First-principles data

Calculations on Li2CdSiSe4 [Pmn21] with GW (G₀W₀@HSE06) yield a strong optical absorption onset E_onset at 10 μm⁻¹ of 4.592 eV, a reflectance at 589 nm of 14.56 %, a refractive index at a wavelength of 589 nm of 2.234, an extinction coefficient κ (λ = 589 nm) of 0.000, a refractive index at a wavelength of 193 nm of 2.719 and an extinction coefficient κ (λ = 193 nm) of 1.224.
Calculations on Sn3P4 [P-43m] (+1.6% biaxial strain in the (111) plane) with DD-RSH-CAM yield a strong optical absorption onset E_onset at 10 μm⁻¹ of 1.903 eV, a reflectance at 589 nm of 39.48 %, a refractive index at a wavelength of 589 nm of 4.232, an extinction coefficient κ (λ = 589 nm) of 0.773, a refractive index at a wavelength of 193 nm of 1.368 and an extinction coefficient κ (λ = 193 nm) of 2.589.